DFT results

Formula	Symmetry	Case	Theory	Remark	Energy of formation [eV]
Sr2Cu3Se2O2	I4/mmm, No. 139	Se_i⁰, 36-atom supercell, elemental reference states	DFT (PBEsol)	doubtful: a missing or small moment may come from starting with too little spin, or none	2.16